rhombohedral Sc2Se2Te [R-3m], atomically thin sheet, 3-layer by optB86b-vdW → calculated electronic band gap 1.02 eV